Computed values

Compound & System & Functional & Remark & Result \\
\hline
amorphous InGaZnO4 with 6.9 OH per nm² & surface O atom (bonded to Ga, Zn and In, and to Hf of the adsorbate; 1.9 Å below the adsorbate-free surface's top heavy atom) beside the adsorbed product of the step O-HfCl3* + H2O → O-HfCl2(OH)* + HCl (earlier: HfCl4 binds at O-H and loses Cl as HCl), coverage 0.86 per nm² & PBEsol ΔSCF on r2SCAN+rVV10 geometries & its lab check passed, but had no case like this; one small patch, and a learned potential made the glass; the surface is metastable, as it has a lower form; the product may have lower forms & O 1s core-level binding energy (CLBE, from the surface's pre-adsorption vacuum level, aligned to one measured peak) 534.96 eV; E_B(O 1s) − E_B(substrate O 1s) 0.31 eV \\
bare β-Ga2O3(010) & surface O atom (bonded to 2 Ga, and to Ti of the adsorbate; 0.1 Å above the adsorbate-free surface's top heavy atom) beside the adsorbed product of the step TiCl4 → TiCl3* + Cl*, coverage 0.73 per nm² & r2SCAN ΔSCF on r2SCAN+rVV10 geometries & its lab check passed, but had no case like this; the surface is metastable, as it has a lower form; the product may have lower forms & O 1s core-level binding energy (CLBE, from the surface's pre-adsorption vacuum level, aligned to one measured peak) 537.22 eV; E_B(O 1s) − E_B(substrate O 1s) 0.87 eV; initial-state contribution to the O 1s core-level shift relative to the substrate peak 1.27 eV; O 1s final-state shift vs. the substrate line -0.40 eV \\
bare, unpassivated (-111) surface of the monoclinic polymorph of ZrO₂ & surface O atom (bonded to 3 Zr, and to Si of the adsorbate; 0.5 Å below the adsorbate-free surface's top heavy atom) beside intact adsorbed SiH2(NHtBu)2, 0.75 nm⁻² coverage & HSE06 ΔSCF on r2SCAN+rVV10 geometries & its lab check passed, but had no case like this & O 1s core-level binding energy (CLBE, from the surface's pre-adsorption vacuum level, aligned to one measured peak) 535.98 eV; E_B(O 1s) − E_B(substrate O 1s) 0.80 eV \\
bare (111) surface of cubic bixbyite In₂O₃ & O atom (in HO2; bonded to H and O, and to In of the surface) of reacted H2O2 (split into HO2 (on In) and H (on O)), 0.56 nm⁻² coverage & PBEsol ΔSCF on r2SCAN+rVV10 geometries & other products may be lower; less sure, as electrons probably drifted into a level that the hole pulls down & O 1s core-level binding energy (CLBE, from the surface's pre-adsorption vacuum level, aligned to one measured peak) 539.19 eV; E_B(O 1s) − E_B(substrate O 1s) 4.08 eV \\
α-cristobalite SiO₂(101) surface with 4.9 single silanol groups per nm² & surface O atom (bonded to Si, and to Hf of the adsorbate; 0.3 Å below the adsorbate-free surface's top heavy atom) beside the adsorbed product of the step O-Hf(NEt2)3* + H2S → O-Hf(NEt2)2(SH)* + HNEt2 (earlier: Hf(NEt2)4 binds at O-H and loses NEt2 as HNEt2), 0.61 nm⁻² coverage & PBEsol ΔSCF on r2SCAN+rVV10 geometries & its lab check passed, but had no case like this; the product may have lower forms & O 1s core-level binding energy (CLBE, from the surface's pre-adsorption vacuum level, aligned to one measured peak) 536.40 eV; E_B(O 1s) − E_B(substrate O 1s) -1.54 eV \\
bare Pt(111) & O atom (bonded to H and C; donating an H bond to O) of intact adsorbed acetylacetone (enol), coverage 0.94 per nm² & RPBE ΔSCF on r2SCAN+rVV10 geometries & its lab check passed, but had no case like this & O 1s binding energy (referenced to the Fermi level, calibrated to one measured line) 532.17 eV \\
amorphous HfO₂ with a surface OH density of 6.7 nm⁻² & surface O atom (bonded to Hf, and to W of the adsorbate; 0.1 Å above the adsorbate-free surface's top heavy atom) beside reacted WCl6 (split into Cl5W (on Hf and O) and Cl (on Hf)), 0.84 nm⁻² coverage & PBEsol ΔSCF on r2SCAN+rVV10 geometries & its lab check passed, but had no case like this; one small patch, and a learned potential made the glass; other products may be lower; less sure, as electrons probably drifted into a level that the hole pulls down & O 1s core-level binding energy (CLBE, from the surface's pre-adsorption vacuum level, aligned to one measured peak) 536.33 eV; E_B(O 1s) − E_B(substrate O 1s) 1.82 eV \\
bare (111)-oriented iridium surface & O atom (in C2CoNO3; bonded to C; O-C 1.17 Å) of reacted Co(CO)3(NO) (split into C2CoNO3 (on Ir) and CO (on Ir)), 0.98 nm⁻² coverage & RPBE ΔSCF on r2SCAN+rVV10 geometries & its lab check passed, but had no case like this; other products may be lower & O 1s binding energy (referenced to the Fermi level, calibrated to one measured line) 530.96 eV \\
OH-terminated α-Al₂O₃(0001) with terminal and bridging OH densities of 5.1 and 5.1 nm⁻², respectively & surface O atom (bonded to 3 Al; accepting an H bond from O; 2.4 Å below the adsorbate-free surface's top heavy atom) beside intact adsorbed acetylacetone (enol), 0.73 nm⁻² coverage & r2SCAN ΔSCF on r2SCAN+rVV10 geometries & a bond of the surface opens & O 1s core-level binding energy (CLBE, from the surface's pre-adsorption vacuum level, aligned to one measured peak) 536.35 eV; E_B(O 1s) − E_B(substrate O 1s) -0.17 eV; initial-state contribution to the O 1s core-level shift relative to the substrate peak -0.35 eV; O 1s final-state shift vs. the substrate line 0.18 eV \\
OH/H-terminated Ge(100)-(2×1) (one of each per dimer, all OH on the same side of the dimer row) & surface O atom (bonded to H, and to Hf of the adsorbate; 0.2 Å below the adsorbate-free surface's top heavy atom) beside reacted Hf(NMe2)4 (turned into C8H26HfN4O (with H2O from the slab, on Ge and O)), 0.78 nm⁻² coverage & PBEsol ΔSCF on r2SCAN+rVV10 geometries & its lab check passed, but had no case like this; other products may be lower & O 1s core-level binding energy (CLBE, from the surface's pre-adsorption vacuum level, aligned to one measured peak) 534.78 eV \\
Si0.5Ge0.5(100), with OH on each dimer's Si and H on its Ge, on alternate sides of the row & O atom (bonded to 2 Si of the surface) of reacted N2O (split into N2 (with no bond to the surface) and O (on Si)), coverage 0.82 per nm² & r2SCAN ΔSCF on r2SCAN+rVV10 geometries & one random arrangement of the alloy; other products may be lower & O 1s core-level binding energy (CLBE, from the surface's pre-adsorption vacuum level, aligned to one measured peak) 535.65 eV \\
OH/H-terminated Si(100)-(2×1) (one of each per dimer, all OH on the same side of the dimer row) & surface O atom (bonded to Si, and to Si of the adsorbate; level with the adsorbate-free surface's top heavy atom) beside the adsorbed product of the step O-H* + SiH2(NEt2)2 → O-SiH2(NEt2)* + HNEt2, 0.85 nm⁻² coverage & PBEsol ΔSCF on r2SCAN+rVV10 geometries & its lab check passed, but had no case like this; the surface is metastable, as it has a lower form; the product may have lower forms & O 1s core-level binding energy (CLBE, from the surface's pre-adsorption vacuum level, aligned to one measured peak) 536.20 eV \\